Calculated properties

Al3N2As (Cmc2_1) (+2.25% (001) biaxial strain, out-of-plane dimension fixed) was studied in LDA, where its reciprocal of the direction-averaged inverse hole effective mass equals 1.008 mₑ.
MgHg2Zn3Te6 (Pmm2) (P = 3 GPa) was studied in PBEsol+D3, where its average electron effective mass equals 0.07 mₑ.